Computed values

Q: What does scalar-relativistic Hartree-Fock give for the Al + Br system (two neutral atoms in free space) (lowest unrestricted SCF solution located) (remark: unlike r2SCAN's)?
A: The number of unpaired electrons (n_α − n_β) at r = 0.45 Å is 2 and the number of unpaired electrons (n_α − n_β) at r = 0.5 Å is 2.

Task: estimate the scalar-relativistic r2SCAN result for an isolated pair of neutral Rb and Tl atoms (lowest electronic state found, spin-unrestricted).
Answer: number of unpaired electrons (n_α − n_β) at r = 0.8 Å 2, number of unpaired electrons (n_α − n_β) at r = 0.9 Å 2, number of unpaired electrons (n_α − n_β) at r = 1 Å 2, number of unpaired electrons (n_α − n_β) at r = 1.1 Å 2, number of unpaired electrons (n_α − n_β) at r = 1.2 Å 2 and number of unpaired electrons (n_α − n_β) at r = 1.3 Å 2

Q: What does scalar-relativistic MP2 give for the Fe + As system (two neutral atoms in free space) (lowest unrestricted SCF solution located) (remark: unlike r2SCAN's)?
A: The number of unpaired electrons (n_α − n_β) at r = 1.6 Å is 5.

Q: What does scalar-relativistic MP2 give for an isolated pair of neutral Ge and Ba atoms (lowest electronic state found, spin-unrestricted) (remark: unlike r2SCAN's)?
A: The number of unpaired electrons (n_α − n_β) at r = 0.45 Å is 2, the number of unpaired electrons (n_α − n_β) at r = 2.4 Å is 0.00 and the number of unpaired electrons (n_α − n_β) at r = 2.6 Å is 4.

Task: estimate the scalar-relativistic LDA result for the Ti + La system (two neutral atoms in free space) (lowest unrestricted SCF solution located) (remark: unlike r2SCAN's).
Answer: number of unpaired electrons (n_α − n_β) at r = 2.2 Å 1

Q: What does scalar-relativistic r2SCAN give for an isolated pair of neutral Ca and W atoms (lowest electronic state found, spin-unrestricted)?
A: The number of unpaired electrons (n_α − n_β) at r = 1.3 Å is 2, the number of unpaired electrons (n_α − n_β) at r = 2 Å is 4, the number of unpaired electrons (n_α − n_β) at r = 2.4 Å is 6 and the number of unpaired electrons (n_α − n_β) at r = 2.6 Å is 6.

Q: What does scalar-relativistic CCSD(T) give for the Ge + In system (two neutral atoms in free space) (lowest unrestricted SCF solution located) (remark: unlike r2SCAN's)?
A: The number of unpaired electrons (n_α − n_β) at r = 2 Å is 1.

Q: What does scalar-relativistic r2SCAN give for the N + Cu system (two neutral atoms in free space) (lowest unrestricted SCF solution located)?
A: The number of unpaired electrons (n_α − n_β) at r = 0.9 Å is 2, the number of unpaired electrons (n_α − n_β) at r = 1 Å is 2, the number of unpaired electrons (n_α − n_β) at r = 1.1 Å is 2, the number of unpaired electrons (n_α − n_β) at r = 1.2 Å is 2, the number of unpaired electrons (n_α − n_β) at r = 1.3 Å is 2 and the number of unpaired electrons (n_α − n_β) at r = 1.4 Å is 2.

Task: estimate the scalar-relativistic r2SCAN result for an isolated pair of neutral Fe and Sr atoms (lowest electronic state found, spin-unrestricted).
Answer: number of unpaired electrons (n_α − n_β) at r = 1.4 Å 0.00, number of unpaired electrons (n_α − n_β) at r = 1.5 Å 2, number of unpaired electrons (n_α − n_β) at r = 1.6 Å 2, number of unpaired electrons (n_α − n_β) at r = 1.8 Å 2 and number of unpaired electrons (n_α − n_β) at r = 2.4 Å 4

Task: estimate the scalar-relativistic r2SCAN result for the N + S system (two neutral atoms in free space) (lowest unrestricted SCF solution located).
Answer: number of unpaired electrons (n_α − n_β) at r = 0.8 Å 1, number of unpaired electrons (n_α − n_β) at r = 0.9 Å 1, number of unpaired electrons (n_α − n_β) at r = 1 Å 1, number of unpaired electrons (n_α − n_β) at r = 1.1 Å 1, number of unpaired electrons (n_α − n_β) at r = 1.2 Å 1 and number of unpaired electrons (n_α − n_β) at r = 1.3 Å 1

Q: What does scalar-relativistic LDA give for the Br + Lu system (two neutral atoms in free space) (lowest unrestricted SCF solution located) (remark: unlike r2SCAN's)?
A: The number of unpaired electrons (n_α − n_β) at r = 1 Å is 2.

Q: What does scalar-relativistic r2SCAN give for the Tl + Pb system (two neutral atoms in free space) (lowest unrestricted SCF solution located)?
A: The number of unpaired electrons (n_α − n_β) at r = 0.45 Å is 1, the number of unpaired electrons (n_α − n_β) at r = 0.5 Å is 1, the number of unpaired electrons (n_α − n_β) at r = 0.6 Å is 3, the number of unpaired electrons (n_α − n_β) at r = 0.7 Å is 1, the number of unpaired electrons (n_α − n_β) at r = 0.8 Å is 1 and the number of unpaired electrons (n_α − n_β) at r = 0.9 Å is 1.